Compound  Space group  Method  Remark  Hole effective mass (harmonic mean over directions) [m_0]
BiFeO3  P4mm  rev-vdW-DF2  doubtful  1.937
BaScTe2F  P4/mmm  TASK  -  0.374